HSE06 gives neutral interstitial molybdenum (Moᵢ) in MoK₂O₃S (C2/m, no. 12) (supercell of 28 atoms) a maximum host-atom displacement of 0.974 angstrom. PBEsol gives neutral helium at an interstitial site (Heᵢ) in LaTiO₃ (lanthanum titanium trioxide) (R3̄c, no. 167) (supercell of 30 atoms) a maximum host-atom displacement of 0.378 angstrom. r²SCAN predicts that neutral nitrogen at an interstitial site (Nᵢ) in Co₈MoNb₃ (P3m1, no. 156) (supercell of 36 atoms) has a maximum host-atom displacement of 0.366 angstrom. PBEsol predicts that a neutral S interstitial in Zr2PdS4 (I41/amd) (28-atom cell) has a maximum host-atom displacement of 0.555 angstrom. r²SCAN gives a neutral ytterbium antisite on the bismuth site (Yb(Bi)) in BiPdYb (F4̄3m, no. 216) (supercell of 24 atoms) a maximum host-atom displacement of 0.103 angstrom. r²SCAN predicts that neutral interstitial lanthanum (Laᵢ) in Ga₂Rh₄La₃ (C2/m, no. 12) (supercell of 27 atoms) has a maximum host-atom displacement of 1.172 angstrom. r²SCAN gives neutral interstitial niobium (Nbᵢ) in Ti₂NbSi₂C₅ (P3m1, no. 156) (supercell of 30 atoms) a maximum host-atom displacement of 1.869 angstrom. HSE06 gives a neutral missing carbon atom (v(C)) in LiBC₂O₄F₂ (Cmcm, no. 63) (supercell of 40 atoms) a maximum host-atom displacement of 1.024 angstrom. r²SCAN gives neutral hydrogen at an interstitial site (Hᵢ) in Sb₄O₅Br₂ (P2₁/c, no. 14) (supercell of 44 atoms) a maximum host-atom displacement of 0.443 angstrom. PBEsol predicts that neutral hydrogen at an interstitial site (Hᵢ) in Ag₂Au₉Mn (P4/mmm, no. 123) (supercell of 24 atoms) (remark: not the ground state) has a maximum host-atom displacement of 0.068 angstrom. r²SCAN predicts that neutral hydrogen at an interstitial site (Hᵢ) in cristobalite-type germanium dioxide (P4₁2₁2, no. 92) (supercell of 24 atoms) has a maximum host-atom displacement of 0.327 angstrom. HSE06 predicts that neutral interstitial hafnium (Hfᵢ) in HfLi₂Cs₂Se₄ (C222, no. 21) (supercell of 36 atoms) has a maximum host-atom displacement of 3.099 angstrom. r²SCAN gives a neutral As-on-Ga antisite (site 3 of 4) in Ga2Al2N3As (Cm) (32-atom cell) a maximum host-atom displacement of 0.442 angstrom. HSE06 gives neutral hydrogen at an interstitial site (Hᵢ) in MnWO₄ (manganese tungstate) (Cmcm, no. 63) (supercell of 36 atoms) (remark: not the ground state) a maximum host-atom displacement of 0.363 angstrom. r2SCAN+rVV10 predicts that neutral hydrogen at an interstitial site (Hᵢ) in MnCdBr₄ (R3̄m, no. 166) (supercell of 24 atoms) has a maximum host-atom displacement of 0.539 angstrom. r²SCAN predicts that a neutral Pb interstitial in Pb4S2SeTe (C2) (32-atom cell) has a maximum host-atom displacement of 1.554 angstrom. r²SCAN gives neutral carbon at an interstitial site (Cᵢ) in hcp cadmium (supercell of 36 atoms) a maximum host-atom displacement of 0.219 angstrom. r²SCAN predicts that neutral fluorine at an interstitial site (Fᵢ) in LaBaNO (Pmc2₁, no. 26) (supercell of 32 atoms) has a maximum host-atom displacement of 0.206 angstrom. r²SCAN gives a neutral missing germanium atom (v(Ge)) (site 7 of 13) in ordered Sn₀.₁₈₇₅Ge₀.₈₁₂₅ (Cm, no. 8) (supercell of 48 atoms) a maximum host-atom displacement of 2.004 angstrom. r²SCAN gives neutral interstitial indium (Inᵢ) in In₇Rh₄Y₃ (P1̄, no. 2) (supercell of 28 atoms) a maximum host-atom displacement of 0.676 angstrom. r²SCAN gives neutral interstitial indium (Inᵢ) in In₃P₂As (Pm, no. 6) (supercell of 24 atoms) (remark: doubtful: the cell, or its vacuum, may be too small for this result) a maximum host-atom displacement of 0.299 angstrom. r²SCAN gives neutral hydrogen at an interstitial site (Hᵢ) in Ni₅Ca (P6/mmm, no. 191) (supercell of 36 atoms) a maximum host-atom displacement of 0.157 angstrom. HSE06 predicts that a neutral missing oxygen atom (v(O)) (next to 2 In) in InBa₂O₃Br (P4/nmm, no. 129) (supercell of 28 atoms) has a maximum host-atom displacement of 0.325 angstrom. r²SCAN predicts that neutral interstitial silicon (Siᵢ) in ordered Ge₁.₅Si₁.₅N₄ (P6̄, no. 174) (supercell of 28 atoms) has a maximum host-atom displacement of 2.797 angstrom. PBEsol gives neutral interstitial arsenic (Asᵢ) in In₃NPAs (Cm, no. 8) (supercell of 36 atoms) a maximum host-atom displacement of 1.024 angstrom. HSE06 gives neutral helium at an interstitial site (Heᵢ) in ReSc₆O₁₂ (R3̄, no. 148) (supercell of 38 atoms) a maximum host-atom displacement of 0.077 angstrom. r²SCAN gives neutral copper at an interstitial site (Cuᵢ) in MgCaF₄ (C2/c, no. 15) (supercell of 24 atoms) a maximum host-atom displacement of 0.215 angstrom. r²SCAN gives neutral hydrogen at an interstitial site (Hᵢ) in Rh₃VLa₂As₄ (P4̄m2, no. 115) (supercell of 30 atoms) a maximum host-atom displacement of 0.166 angstrom. r²SCAN gives neutral hydrogen at an interstitial site (Hᵢ) in BiFeBa₂O₆ (I4/mmm, no. 139) (supercell of 30 atoms) (remark: not the ground state) a maximum host-atom displacement of 0.381 angstrom. PBEsol predicts that neutral interstitial selenium (Seᵢ) in Zn₆SSe₂Te₃ (Pm, no. 6) (supercell of 24 atoms) has a maximum host-atom displacement of 1.126 angstrom. r²SCAN predicts that a neutral As interstitial in BaVAsO6 (P312) (27-atom cell) has a maximum host-atom displacement of 0.412 angstrom. r²SCAN predicts that a neutral Cl interstitial in KTcCl3 (Cc) (40-atom cell) has a maximum host-atom displacement of 1.154 angstrom.